Simulation summary

compound, space group, system, functional, remark, quadrupolar coupling constant of ⁹¹Zr [MHz], quadrupole asymmetry parameter, local spin population from Voronoi analysis [electrons], s-orbital spin population in the atom's PAW sphere [electrons], p-projected spin magnetization within the atom's PAW sphere [electrons], atomic d spin population ρ_d (PAW sphere) [electrons]
monoclinic ZrO2, P21/c, "C_O, charge +2, spin 1, on the O site with 3 Zr at a mean 2.09 Å, about C1 symmetry, nucleus: Zr with 6 O at 2.09 to 2.26 Å and 1 C at 2.37 Å, 2.37 Å from the atom with the most spin", HSE, this charge is never the stable one; the ground state is unsure, -36.1, 0.23, 0.082, 0.014, 0.007, 0.044